Simulation summary

Formula  System  Method  Remark  Initial-state In 1s binding-energy shift (relative to its element's mean in the defect-free film) [eV]  Initial-state In 1s binding-energy shift (relative to the same atom without the defect) [eV]
amorphous InZnO_x (In/Zn = 1/1)  In atom (bonded to 5 O; to 6 O without the defect; 2.39 Å from the defect) at an O vacancy (charge 0; the missing O was bonded to 4 In; nearest metals In at 1.4 Å, In at 2.0 Å, In at 2.4 Å, In at 2.5 Å and Zn at 3.3 Å)  DFT (r2SCAN)  not checked against measurements; a learned potential made the glass; with the core hole its sign may differ  0.28  0.39